Within r²SCAN+rVV10, the GaAl2N3(310) surface (No. 36) is found to have a surface energy of 2.43 J/m².